Computed values

- AcPdBr (space group P3̄m1): r²SCAN+rVV10 shifted to the HSE06 gap RI at 589 nm (polarization ⊥ c) 2.54, index of refraction for c-polarized light (589 nm) 2.61
- BaCoPuO5 (space group C2/c): r²SCAN+U shifted to the HSE06 gap theoretical optical absorption onset relative to Eg 0.37 eV, direct optical absorption onset E_onset at 10 μm⁻¹ 2.32 eV, direct absorption coefficient at 589 nm 0.00 per μm, ideal solar conversion efficiency of a 0.5 micron thick PV cell without phonon-assisted absorption 13.6 %